First-principles data

Within harmonic transition-state theory on RPBE//rev-vdW-DF2, the reaction Rh(cod)* + O* → Rh(cyclo[CCH2CH2CHCHCH2CH2CH])* + OH* on Rh(100) (cod: 1,5-cyclooctadiene) is found to have a log10 of the forward rate coefficient in s⁻¹ per surface site at 200 °C, for unit coverages of the reactants of 2.0, a log10 of the forward rate coefficient in s⁻¹ per surface site at 300 °C, for unit coverages of the reactants of 3.8, a log10 of the forward rate coefficient in s⁻¹ per surface site at 400 °C, for unit coverages of the reactants of 5.0 and a log10 of the backward rate constant in site⁻¹ s⁻¹ at 300 °C and unit coverages of 6.3.
the reaction OH* → H* + O* on Al/Cu-terminated θ-CuAl2(101) was studied in harmonic transition-state theory on r²SCAN+rVV10//rev-vdW-DF2 (remark: the same calculation in rev-vdW-DF2 missed its lab check on barriers), where its lg(k_fwd/s⁻¹) at 200 °C equals 4.5, its lg(k_fwd/s⁻¹) at 300 °C equals 5.9, its lg(k_fwd/s⁻¹) at 400 °C equals 6.9 and its log10 of the backward rate constant in site⁻¹ s⁻¹ at 300 °C and unit coverages equals -1.0.
Within harmonic transition-state theory on rev-vdW-DF2, the reaction HCOOH* → HCO* + OH* on Mo(110) precovered with 7.1 CO per nm² (1.12 nm² cell) (remark: this method missed its lab check on clean surfaces' barriers) is found to have a lg(k_fwd/s⁻¹) at 200 °C of 9.1, a lg(k_fwd/s⁻¹) at 300 °C of 9.9 and a lg(k_fwd/s⁻¹) at 400 °C of 10.5.
Within harmonic transition-state theory on rev-vdW-DF2, the reaction Ti(CH3)2* → Ti(CH3)* + CH3* on Si/Ti-terminated C54-TiSi2(131) (axes a < b < c) (remark: this method missed its lab check on barriers; the surface itself rearranges; no saddle was found on the path) is found to have a lg(k_fwd/s⁻¹) at 200 °C of 1.3, a lg(k_fwd/s⁻¹) at 300 °C of 3.6, a lg(k_fwd/s⁻¹) at 400 °C of 5.3 and a log10 of the backward rate constant in site⁻¹ s⁻¹ at 300 °C and unit coverages of 12.1.
Within harmonic transition-state theory on rev-vdW-DF2, the reaction HfCp2NCl* → HfCp2Cl* + N* on Hf/N-terminated HfN(100) (remark: this method missed its lab check on barriers; only an estimate, as no saddle converged) is found to have a lg(k_fwd/s⁻¹) at 200 °C of -15.1, a lg(k_fwd/s⁻¹) at 300 °C of -10.5, a lg(k_fwd/s⁻¹) at 400 °C of -7.3 and a log10 of the backward rate constant in site⁻¹ s⁻¹ at 300 °C and unit coverages of 4.8.
Within harmonic transition-state theory on r²SCAN+rVV10//rev-vdW-DF2, the dissociation of Al(C2H5)3* into Al(C2H5)2* and C2H5* on the Al-terminated Al3Ti(110) slab precovered by C2H5 at 5.0 per nm² (1.4 nm² cell) (remark: the same calculation in rev-vdW-DF2 missed its lab check on clean surfaces' barriers; it may split as it lands; the layer rearranges into a higher form than its reference, and a lower one may exist; may be too fast, as any rise to the separated fragments isn't counted; further bonds break past the saddle) is found to have a lg(k_fwd/s⁻¹) at 200 °C of -1.2, a lg(k_fwd/s⁻¹) at 300 °C of 0.5 and a lg(k_fwd/s⁻¹) at 400 °C of 1.7.
decomposition of adsorbed Ru(CH2CHCHCH2)(CO)3 to adsorbed Ru(CH2CHCHCH2)(CO)2 and adsorbed CO on Ru(0001) with 10.1 preadsorbed O atoms per nm² (1.59 nm² cell) was studied in harmonic transition-state theory on r²SCAN+rVV10//rev-vdW-DF2 (remark: the same calculation in rev-vdW-DF2 missed its lab check on clean surfaces' barriers; a ligand is bound by another atom than usual; the barrier may be too high, as the path starts above the reactants' lowest state; the saddle has no imaginary mode on a rigid slab; may be too fast, as any rise to the separated fragments isn't counted), where its lg(k_fwd/s⁻¹) at 200 °C equals 8.2, its lg(k_fwd/s⁻¹) at 300 °C equals 9.1 and its lg(k_fwd/s⁻¹) at 400 °C equals 9.7.
the reaction Hf(CH3)2Cp2* → Hf(cyclo[CCHCHCHCH])(CH3)2(Cp)* + H* on Si-terminated HfSi(210) (axes b < c < a) was studied in harmonic transition-state theory on RPBE//rev-vdW-DF2, where its lg(k_fwd/s⁻¹) at 200 °C equals 1.4, its lg(k_fwd/s⁻¹) at 300 °C equals 3.4, its lg(k_fwd/s⁻¹) at 400 °C equals 4.8 and its log10 of the probability of reaction per surface impingement from the gas at 300 °C equals -15.5.